formula & symmetry & system & functional & remark & isotropic part of the ¹³⁹La hyperfine tensor [MHz] & lanthanum-139 axial hyperfine parameter b (with A∥ = a + 2b) [MHz] \\
\hline
hexagonal La2O3 & P-3m1 & Al on La's site next to a vacancy of O, charge +1, spin 1/2, on the O site with 6 La at a mean 2.73 Å, about Cs symmetry, nucleus: La with 6 O at 2.32 to 2.70 Å, 4.15 Å from the atom with the most spin, mean of 2 alike & PBEsol on HSE06 geometries & the isotropic part lacks core polarization & 132 & 15.8 \\